Calculated properties

## self-standing TiO2(100) film of 6 cationic layers derived from the bulk brookite structure, reference cell for hkl: 9.2 × 5.4 × 5.1 Å, adsorbate loading per face: 1 HF per 28 Å²
PBEsol on r²SCAN+rVV10 geometries results
remark: not checked against measurements; these methods wrongly put other TiO2 phases below rutile
energy relative to the bulk rutile (P42/mnm) phase and free HF at 0 K: -4.8 meV per cation
energy of the crystal that it was cut from relative to the bulk rutile (P42/mnm) phase: -41.9 meV per cation